Simulation summary

bare amorphous InGaZnO4, surface O atom (bonded to 2 Zn, and to Si of the adsorbate; 0.6 Å below the adsorbate-free surface's top heavy atom) beside reacted Si(OEt)4 (split into C6H15O3Si (on O and Zn) and C2H5O (on Zn)), coverage 0.86 per nm²; r²SCAN+rVV10 (remark: one small patch, and a learned potential made the glass; other products may be lower); shortest O–Zn bond length 1.97 Å; length of the longest oxygen–zinc bond 2.00 Å; substrate–adsorbate bond distance d(O–Si) 1.61 Å